| crystal | space group | case | theory | remark | lowest principal value of the migration dipole tensor, P_saddle − ⟨P_ground⟩ with the ground state averaged over its orientations (positive when it dilates the lattice) [eV] | second-largest eigenvalue of the migration dipole tensor P_sad − ⟨P_gs⟩, ground state averaged over its orientations, positive sign for dilation [eV] | highest principal value of the activation elastic dipole tensor (saddle point minus orientation-averaged ground state, positive for expansion) [eV] |
|---|---|---|---|---|---|---|---|
| theta-Al2O3 | C2/m | He migration by the interstitial mechanism, path: the lowest for long-range travel along one line, charge 0 | r²SCAN | not checked against measurements | -1.6 | 0.3 | 9.9 |
| CaF2 | Fm-3m | Mg migration by the interstitial mechanism, path: the lowest for long-range travel, charge +2 | PBEsol | a rival form or path lies close; not checked against measurements | 2.3 | 9.4 | 10.1 |
| cubic BAs | F-43m | Ru migration by the interstitial mechanism, path: the lowest for long-range travel, charge 0 | r²SCAN | not checked against measurements | -2.3 | 5.0 | 13.0 |
| tetragonal germanium dioxide | - | Sn–vacancy pair moving on the Ge sublattice, path: the lowest for long-range travel along one line, charge -4 | PBEsol | a rival form or path lies close; not checked against measurements | -11.1 | -6.7 | 18.2 |
| zinc-blende GaAs | F-43m | V migration by the interstitial mechanism, path: the lowest for long-range travel, charge +2 | HSE06 | the same calculation in r2SCAN missed its lab check | 2.1 | 5.6 | 6.5 |
| rutile tin dioxide | P42/mnm, No. 136 | interstitial Hf (Hf_i) diffusion, path: the lowest for long-range travel along one line, charge +4 | HSE06 | not checked against measurements | -8.1 | 5.1 | 5.1 |
| titanium nitride | - | Mn–vacancy pair moving on the Ti sublattice, path: the lowest for long-range travel | r²SCAN | a rival form or path lies close; not checked against measurements | 2.7 | 9.8 | 21.7 |
| niobium | - | Ti–vacancy pair moving on the Nb sublattice, path: the lowest for long-range travel | PBEsol | a rival form or path lies close; an unconfirmed saddle; this method missed its lab check | -5.4 | 1.7 | 1.9 |
| 3C-silicon carbide | - | interstitial K (K_i) diffusion, path: the lowest for long-range travel, charge +1 | r²SCAN | a change of spin could lower the barrier; not checked against measurements | -5.9 | 2.1 | 17.1 |